Calculated properties

According to r²SCAN shifted to the HSE06 gap, Cs<sub>2</sub>PbTa<sub>6</sub>Cl<sub>18</sub> in R-3, no. 148 has a calculated onset above band gap of 0.05 eV, an onset of direct absorption at 10 per μm of 2.04 eV, a direct absorption at 589 nm of 37 per μm and an efficiency of an ideal solar cell 0.5 μm thick by direct absorption of 10.9 %.